crystal, space group, method, remark, mixing energy relative to Zr2SSe3 and Zr2STe3 in the Cm structure [meV/atom]
ordered ZrS0.5Te1.25Se0.25, P1, HSE06+D3(BJ), doubtful: it includes the strain energy of another functional's geometry, 1.747